Calculated properties

Compound, Space group, System, Method, Result
CdHgSSe, P3m1, -, HISS, mean atomic volume 26.9 Å3/atom
ScAsTe, No. 129, -, PBEsol, unit-cell parameter a 3.880 Å; c 8.510 Å; theoretical density 6.415 g/cm³; average distance from each atom to its closest neighbor 2.852 Å
MnP-type WP, Pnma, -1% biaxial strain in the (010) plane, r2SCAN, lowest optical-branch frequency at the BZ center (negative for an imaginary mode) 129.8 cm⁻¹
Ta2SrBa3O9, No. 164, +2.4% biaxial strain in the (10-10) plane, r2SCAN, calculated E_gap 3.91 eV